According to PET-MAD-S 1.6+D3(BJ) (machine-learned potential), S<sub>4</sub>Sb<sub>6</sub>Te<sub>5</sub> (C2/m) has a lowest optical phonon at the zone centre (negative if imaginary) of 17.08 cm⁻¹.

At the hybrid DFT (HSE06) level, the (11-20) surface of ordered Cs<sub>0.5</sub>Rb<sub>0.5</sub>YSe<sub>2</sub> (P-6m2) (4.2 Å film) shows a calculated band gap of 3.49 eV.

At the DFT-PBEsol level, a neutral Rh-on-Al antisite (Rh<sub>Al</sub>) in AlMg<sub>2</sub>Rh<sub>2</sub> (P4/mbm) (40-atom cell) shows a density of states within about 0.4 eV of the Fermi level of 0.351 states/eV per atom.

At the DFT-PBEsol level, Ba4Pd2TeS (Imma) shows an energy of formation of -1.05 eV per atom.

According to DFT-PBEsol, a neutral Ca-on-Fe antisite (Ca<sub>Fe</sub>) in double perovskite Ca<sub>2</sub>FeO<sub>6</sub>Os (P2<sub>1</sub>/c) (40-atom cell, from the pure elements) (remark: doubtful: the cells may be in different spin or electronic states, so their differences needn't come from the stated change) has a defect formation energy of -2.11 eV.

According to MS-B86bl, Ca2Pt4AgGa3 (P-4m2) has a density of states within about 0.4 eV of the Fermi level of 0.359 states/eV per atom.

According to PET-OMat-S (machine-learned potential), ordered Cs<sub>0.5</sub>K<sub>0.5</sub>NaTe (P-3m1) has a volume of 38.6 Å³ per atom.

At the HSE03 level, the (100) surface of Fe2Co2Al7 (C2/m) (8.9 Å film) shows a net moment of 0.65 μB per atom.

At the EAM (force field) level, Ag<sub>3</sub>Ni<sub>3</sub>Pd<sub>2</sub> (C2) shows a volume of 14.5 Å³ per atom.

At the DFT-PBEsol level, Nb<sub>4</sub>W<sub>3</sub> (Cm) shows an elastic Debye temperature of 317.0 K.

According to hybrid DFT (HSE06), Ca2CdPAs (Cmc21) has a calculated band gap of 1.82 eV.

According to hybrid DFT (HSE06), the (100) surface of gadolinium orthoaluminate perovskite (Pnma) (5.3 Å film) has a net moment of 1.40 μB per atom.

At the DFT (r2SCAN) level, the (100) surface of Mg2CdS2Se (Cmc21) (6.2 Å film) shows a surface energy of 0.62 J/m².

According to r²SCAN-L, a neutral Hf interstitial (Hf<sub>i</sub>) in HfMg<sub>3</sub>Zr<sub>12</sub> (P4/mmm) (32-atom cell) has a density of states within about 0.4 eV of the Fermi level of 1.159 states/eV per atom.

At the DFT-PBEsol level, a neutral Y vacancy (V<sub>Y</sub>) in Mg<sub>3</sub>YZn<sub>3</sub> (P6<sub>3</sub>/m) (28-atom cell, from the pure elements) shows a defect formation energy of 2.14 eV.

According to hybrid DFT (HSE06), a neutral Pb vacancy (V<sub>Pb</sub>) in PbS<sub>2</sub>Sn (P3m1) (36-atom cell) has a density of states within about 0.4 eV of the Fermi level of 0.249 states/eV per atom.